* Ge₂SbBiTe₅ (P3m1): HSE06@PBE computed electronic band gap 0.66 eV
* L12 AuAg₃ (Pm-3m): DFT (PBE) density 12.15 g cm⁻³, average nearest-neighbor distance ⟨dNN⟩ 2.930 Å, lattice parameter a 4.144 Å, avg. NN distance at the Ag site (12 neighbors) 2.930 Å